{"formula": "amorphous In-Ga-Zn-O (In:Ga:Zn = 3:1:2)", "case": "H atom (neighbours In at 1.98 Å (which has 4 O), In at 2.08 Å (5 O); nearest O at 2.53 and 2.58 Å) at an O vacancy with one H 3.3 Å away (charge -1; as H on metal; the missing O was bonded to 3 In and 1 Zn; the metals nearest to the vacant site are In at 1.7 Å, In at 2.1 Å, In at 2.5 Å, In at 2.7 Å and Zn at 3.7 Å)", "xc": "HSE06 on r2SCAN geometries", "remark": "such values missed their lab check, which had only other elements; a learned potential made the glass; it may ionize in a larger cell; metals trap two of the electrons, and in HSE06 such forms are almost never as stable as charge +1", "quadrupole coupling C_Q of ²H [MHz]": 0.038, "field-gradient asymmetry η": 0.11}
{"formula": "amorphous indium gallium oxide with an atomic In:Ga ratio of 2:1", "case": "H atom (neighbours In at 1.81 Å (which has 4 O), In at 2.04 Å (5 O); nearest O at 2.36 and 2.86 Å; H at 2.17 Å) at an O vacancy holding two H (charge 0; as two H on metals; the missing O was bonded to 2 In and 2 Ga; nearest metals In at 1.9 Å, Ga at 2.1 Å, In at 2.1 Å, Ga at 2.9 Å and Ga at 3.4 Å)", "xc": "LAK on r2SCAN geometries", "remark": "such values missed their lab check, which had only other elements; a learned potential made the glass; includes a lasting rearrangement of the glass", "quadrupole coupling C_Q of ²H [MHz]": 0.065, "field-gradient asymmetry η": 0.12}
{"formula": "amorphous In-Ga-Zn oxide (In:Ga:Zn = 2:1:3)", "case": "H atom (neighbours In at 1.78 Å (which has 4 O), In at 2.36 Å (5 O); nearest O at 2.45 and 2.60 Å) at an O vacancy holding two H (charge +2; as one H on metal and a hydroxyl; the missing O was bonded to 3 In and 1 Zn; nearest metals In at 2.0 Å, Zn at 2.3 Å, In at 2.4 Å, In at 2.8 Å and Zn at 2.8 Å)", "xc": "HSE06 on r2SCAN geometries", "remark": "such values missed their lab check, which had only other elements; a learned potential made the glass", "quadrupole coupling C_Q of ²H [MHz]": 0.049, "field-gradient asymmetry η": 0.22}
{"formula": "amorphous In-Ga-Zn-O (In:Ga:Zn = 1:4:1)", "case": "H atom (neighbours Ga at 1.66 Å (which has 5 O), Zn at 1.84 Å (4 O); nearest O at 2.49 and 2.52 Å) at interstitial H (charge -1; as H on metal; nearest metals Ga at 1.7 Å, Zn at 1.8 Å, Ga at 2.8 Å, Ga at 3.0 Å and Ga at 3.1 Å)", "xc": "LAK on r2SCAN geometries", "remark": "such values missed their lab check, which had only other elements; a learned potential made the glass; usually not the lowest form at this charge", "quadrupole coupling C_Q of ²H [MHz]": 0.049, "field-gradient asymmetry η": 0.66}